| Crystal | Space group | Case | Theory | Near-Fermi-level density of states (DOS, window half-width ≈ 0.4 eV) [states/eV per atom] |
|---|---|---|---|---|
| tetragonal Sc$_2$Pd$_8$Te | P4/mmm | substitutional selenium on the tellurium site, 1 in every 4 substituted | TM | 0.322 |